Simulation summary

LuYOsCu (F-43m) by PET-MAD-S 1.6 (machine-learned potential) -> volume per atom 19.3 A^3/atom
Ni5Pt4Fe2Mn (Pmm2, #25) by PBEsol -> volume per atom 12.4 A^3/atom
Ti8C5 (R-3m, #166), at 16 gigapascals by PBE -> volume per atom 11.5 A^3/atom
GaInPSb (Pmm2, #25) by PBEsol -> volume per atom 26.9 A^3/atom